Calculated properties

optB88-vdW//r²SCAN+rVV10 run on Cu (111), bare, reaction [C4H9S]* + HfCp2Cl2 → Cl* + [C4H9S]Hf(C5H5)2Cl (HfCp2Cl2 = dichlorobis(cyclopentadienyl)hafnium) at a full inhibitor layer of butanethiol (bound by BuSH → C4H9S* + ½ H2; 6.1 per nm²), cell footprint 1.48 nm² (remark: not checked against measurements; a structure isn't fully relaxed; an inhibitor lifts off the surface, over an unknown barrier; from a constrained structure, not a true saddle; its electronic state is in doubt) finished: ΔE‡ relative to the separated reactants = 2.05 eV, reaction barrier from the adsorbed state = 2.70 eV
HSE06-D3(BJ)//r²SCAN+rVV10 run on a-SiO2 with an OH site density of 4.1 sites/nm², reaction O-H* + RuO4 → O-RuO3(OH)* at a full inhibitor layer of CF3COOH (bound by CF3COOH + OH* → C2O2F3* + H2O; 3.4 per nm²), less one molecule per cell,, cell footprint 1.45 nm² (remark: not checked against measurements; one patch of a glass that a learned potential made; the slab has a lower form) finished: ΔE‡ relative to the separated reactants = 0.94 eV, reaction barrier from the adsorbed state = 1.44 eV, ΔETS, inhibited minus uninhibited surface, each at its best site = 0.13 eV, reaction energy to the adsorbed products, relative to the separated reactants = 0.76 eV
optB88-vdW//r²SCAN+rVV10 run on bare TiN(100) surface, reaction [CH3O]* + Ru(tmm)(CO)3 → [CH3O]Ru(tmm)(CO)2* + CO (Ru(tmm)(CO)3 = tricarbonyl(trimethylenemethane)ruthenium) at a full inhibitor layer of trimethoxy(propyl)silane (bound by Si(nPr)(OMe)3 → SiC5H13O2* + CH3O*; 1.7 per nm²), less one molecule per cell,, cell footprint 1.78 nm² (remark: not checked against measurements; a spectator ligand has slipped on or left its metal; from a constrained structure, not a true saddle) finished: ΔE‡ relative to the separated reactants = 0.28 eV, reaction barrier from the adsorbed state = 1.81 eV
rev-vdW-DF2//r²SCAN+rVV10 run on amorphous Si3N4 surface with 4.3 NH2 nm⁻² and 4.3 NH nm⁻², reaction [C6H4S]H* + RuO4 → [C6H4S]ORuO2(OH)* at a full inhibitor layer of benzenethiol (bound by PhSH + NH2* → C6H5S* + NH3; 3.4 per nm²), cell footprint 1.16 nm² (remark: not checked against measurements; its edge-sharing tetrahedra may be unusually reactive; one patch of a glass that a learned potential made; the slab has a lower form) finished: ΔE‡ relative to the separated reactants = 0.40 eV, reaction barrier from the adsorbed state = 0.70 eV, reaction energy to the adsorbed products, relative to the separated reactants = -1.19 eV